First-principles data

crystal	space group	system	experiment	method	remark	result
Cu10Mn2Sb4S13	I-42m	-	-	HSE06 hybrid DFT	-	calculated direct band gap 2.07 eV; mass per unit volume 4.72 g/cm³; decomposition energy (negative if stable) 16 meV/atom
Al₄In₂O₉	#165	-	-	r2SCAN meta-GGA	-	mass per unit volume 5.42 g/cm³; decomposition energy (negative if stable) 79 meV/atom; cohesive energy (E_coh) 5.73 eV atom⁻¹
CsNaLiAlO3	Cc	-	-	r2SCAN meta-GGA	-	bulk modulus B0 52 GPa
AgNiF3	Pnma	-	-	r2SCAN meta-GGA	-	mass per unit volume 6.16 g/cm³; decomposition energy (negative if stable) -9 meV/atom; cohesive energy (E_coh) 3.85 eV atom⁻¹
Co2AlTe	I4/mmm	-	-	r2SCAN meta-GGA	-	bulk modulus B0 45 GPa
CdSr₃B₈S₁₆	#3	-	-	HSE06 hybrid DFT	-	calculated band gap with SOC 2.79 eV
ZnRe₆Mo₂W₃Hf₆	#166	pair: Mo Re	-	a learned potential, in random cells that it relaxed and DFT didn't	-	MLIP ordering energy (MLIP-relaxed cells, no DFT relaxation) -7 meV/atom
Ga₁₈Lu₁₇TlO₅₄	#156	-	-	r2SCAN meta-GGA	-	net spin moment 0.00 μB per atom
InKB₂N₂	#194	-	-	r2SCAN meta-GGA	-	volume 21.1 Å3/atom
V7Mn6Fe2	P2/m	(201) surface	-	r2SCAN meta-GGA	-	surface energy per unit area 2.36 J/m²
BaSO4	Pnma	-	formation enthalpy -1465 kJ/mol (barite, 298 K)	r2SCAN meta-GGA	-	E_f -2.45 eV atom⁻¹
Ce₂SrO₄	#9	neutral Sr monovacancy	-	r2SCAN meta-GGA	-	net magnetic moment of the vacancy supercell relative to the pristine supercell -2 μB
Ta₂Sr₂Rb₃Cs₂O₈F₃	#5	-	-	r2SCAN meta-GGA	-	volume 23.9 Å3/atom
A15 V3Si	Pm-3n	-	-	r2SCAN meta-GGA	the magnetic order is undecided	net spin moment 0.19 μB per atom
BiNiLa₂	#62	-	-	DFT (PBEsol)	-	calculated bandgap 0.00 eV
Ti₆O₁₁	#12	face: (0 0 1)	-	r2SCAN meta-GGA	-	area-averaged γ of the equilibrium crystal shape (ECS) 0.87 J/m²; largest {hkl} Wulff area fraction 34 %; Wulff shape flatness 1.06; elongation of the equilibrium morphology 1.25; sphericity of the Wulff shape 0.88; nanoparticle formation energy (size 5 nm) -3.190 eV atom⁻¹